Computed values

SOGGA predicts that MgYAu2 (10-10) (space group P6_3/mmc) (12.0 Å film) (remark: doubtful: it includes the strain energy of another functional's geometry) has a surface energy of 1.56 J/m2.
HSE12s gives the (10-10) surface of PdNiGe (space group P-62m) (16.1 Å film) a work function of 4.63 eV.